DFT results

Q: What does r2SCAN give for Ca2AlTaO6 in No. 14?
A: The cohesive energy per atom is 6.64 eV per atom.